DFT results

nickel gallium sulfide (P$\bar{3}$m1, No. 164) was studied in r2SCAN+rVV10, where its density equals 3.99 g/cm³ and its energy above competing phases equals -21 meV/atom.
Hf2 Ir1 Ni2 Pt3 (Cmmm, No. 65) was studied in r²SCAN, where its density equals 17.44 g/cm³, its cohesive energy equals 6.69 eV/atom and its states at Fermi level equals 0.43 per eV per atom.